{"formula": "gaseous Bi(OiPr)3", "xc": "PBE0-D3(BJ)", "μ [D]": 0.36, "E(HOMO) [eV]": -7.25, "calculated HOMO-LUMO separation [eV]": 6.57, "ZPE [kJ/mol]": 769.6, "S⦵(298 K) [J/(mol K)]": 578, "harmonic wavenumber of the most intense infrared absorption [1/cm]": 3130}
{"formula": "interstitial H atom close to the interface of HfO2/SiO2 with Si0.75Ge0.25(001) pseudomorphically strained to Si", "case": "0.7 Å into the amorphous SiO2 from interface 4, the lower (001) face of Si0.75Ge0.25 against SiO2, bonded to 1 O at charge +1, bonded to 1 Si at charge -1, Fermi level at the VBM of Si0.75Ge0.25, against H2 molecules", "xc": "HISS", "remark": "one site in one model; its depth differs with its charge; not checked against measurements", "formation energy (q = +1) [eV]": 0.03}
{"formula": "transition state of the gas-phase ligand exchange MoH2Cp2 + AlH3 → MoH3Cp + AlH2Cp", "case": "reaction in the triplet state", "xc": "ωB97X-D3(BJ)", "magnitude of the imaginary vibrational frequency [1/cm]": 130, "Mo···Al separation in the additional bonding contact between the reactants [Å]": 2.64, "Mayer bond order of the extra molybdenum–aluminum bond connecting the two reactant fragments": 0.50, "H···Al separation in the additional bonding contact between the reactants [Å]": 1.76, "Mayer bond order of the extra hydrogen–aluminum bond connecting the two reactant fragments": 0.43, "Σq_Hirshfeld (atoms of reactant 1) [e]": 0.14}
{"formula": "non-crystalline Si4O5N2", "case": "reaction Si-O + NH3 → Si-NH2 + H-O of one molecule with one Si-O bond, scissile bond of 1.65 Å chosen to give a low-energy transition structure, attacked Si center bearing 2 O and 2 N, departing O 2-fold coordinated by Si with a bond angle of 91°", "xc": "rev-vdW-DF2 on r²SCAN+rVV10 geometries", "remark": "not checked against measurements; a learned potential made the glass", "encounter complex energy relative to the infinitely separated molecule and glass [eV]": -0.10}
{"formula": "gaseous InMe(SMe)", "case": "name: (methanethiolato)(methyl)indium", "xc": "binary-encounter-Bethe (BEB) theory on Hartree-Fock orbitals with an ωB97M-V threshold", "remark": "not checked against measurements", "Maxwellian electron-impact ionization rate coefficient at Te = 2 eV [m³/s]": 9.6e-16, "Maxwellian electron-impact ionization rate coefficient at Te = 3 eV [m³/s]": 5.5e-15, "Maxwellian electron-impact ionization rate coefficient at Te = 5 eV [m³/s]": 2.7e-14, "Maxwellian electron-impact ionization rate coefficient at Te = 10 eV [m³/s]": 1.2e-13}
{"formula": "NH2/H-terminated Si(100)-(2×1) (one of each per dimer, all NH2 on the same side of the dimer row)", "case": "band of the antisymmetric N-H stretch of NH2 bonded to Si (4 modes per cell) at the reacting site before the step N-H* + MoO2Cl2 → N-MoO2Cl* + HCl, lateral cell size 1.2 nm²", "xc": "rev-vdW-DF2", "ω_harm (intensity-weighted mean) [1/cm]": 3455}
{"formula": "SiMe3(NMe2) adsorbed on bare α-MoO3(010)", "case": "coverage 0.77 per nm², intact", "xc": "rev-vdW-DF2//r²SCAN+rVV10", "remark": "not checked against measurements; the gap nearly closes, so it's sensitive to the cell and method; at best metastable, as a reacted form is lower in r2SCAN+rVV10", "energy of adsorption, negative when adsorption is favorable [eV]": -0.74}
{"formula": "Al impurity at the (11-22) symmetric tilt boundary with [1-100] tilt axis in hexagonal close-packed Ru", "case": "one impurity atom per 0.95 nm²", "xc": "RPBE", "remark": "the same calculation in r2SCAN missed its lab check", "solute binding energy at the most stable site relative to a substitutional site in bulk Ru, negative if bound [eV]": -0.29}
{"formula": "the gas-phase dissociative ionization e⁻ + WO(OMe) → WO⁺ + OCH3 + 2 e⁻", "xc": "CCSD(T)//ωB97X-D3(BJ)", "remark": "not checked against measurements", "0 K thermochemical threshold energy [eV]": 12.29}
{"formula": "carborundum (SiC)", "sg": "F-43m, cubic", "case": "S_C at the (111) extrinsic stacking fault, charge state 0", "xc": "PBEsol on r²SCAN geometries", "remark": "not checked against measurements; the charge may not stay on the guest", "segregation energy at the site closest to the fault plane (negative = bound) [eV]": 0.749, "ΔE_seg (most favorable site near the fault, negative = segregation favored) [eV]": 0.504}
{"formula": "reactant complex of the gas-phase reaction Si(CH3)3(NHSi(CH3)3) + Si(NH2)(OSiH3)3 → Si(CH3)3(NHSi(OSiH3)3) + Si(CH3)3(NH2)", "case": "singlet; second reactant: a molecular model of an amino group on oxide; surface modeled: silicon oxynitride", "xc": "PBE0-D3(BJ)//ωB97X-D3(BJ)", "remark": "not checked against measurements", "ΔH_298 with respect to the isolated reactants [kJ/mol]": -35.8}
{"formula": "gaseous Pt(MeCp)Me2", "case": "name: dimethyl(methylcyclopentadienyl)platinum", "xc": "ωB97X-D3(BJ)", "Hirshfeld atomic charge of Pt [e]": 0.38, "MeCp Hirshfeld charge [e]": -0.03, "Hirshfeld charge on each CH3 ligand [e]": -0.18, "spin population (Hirshfeld) of the platinum atom": 0.56, "MeCp spin population (Hirshfeld)": 0.40, "Hirshfeld spin density on each methyl ligand": 0.02}
{"formula": "fragmentation of RhS into rhodium and sulfur atoms in the vapor phase", "xc": "PBE0-D3(BJ)//ωB97X-D3(BJ)", "remark": "not checked against measurements; a ground state's spin is unsure; an atom's spin-orbit lowering may be too small", "bond strength (BDE, 0 K) [eV]": 3.55}
{"formula": "Al3Ir", "sg": "P63/mmc, hexagonal", "case": "site-exchange disorder, long-range order parameter S = 0.00, with 1 fully ordered and 0 fully disordered", "xc": "DFT (PBEsol)", "remark": "the perfect host distorts too; the lattice partly rebuilt itself on relaxing; a cell changed shape, which a film might not allow; not fully relaxed", "volumetric mass density [g/cc]": 7.18, "ΔV/V0 vs. the defect-free crystal with equal site count (uncertainty ≥ 0.5 percentage points) [%]": 3.6}
{"formula": "gas-phase negative ion formation via e⁻ + PbOCl2 → PbOCl⁻ + Cl", "xc": "B2GP-PLYP-D3(BJ)//ωB97X-D3(BJ)", "remark": "not checked against measurements", "0 K thermochemical threshold energy [eV]": -1.63}
{"formula": "the gas-phase insertion HfCl4 + SiF2 → Hf(SiClF2)Cl3", "xc": "PBE0-D3(BJ)//ωB97X-D3(BJ)", "remark": "the same calculation in ωB97M-V missed its lab check on transition metals' reaction enthalpies; the bond is only partly broken in the product", "298 K reaction enthalpy [kJ/mol]": -37.8}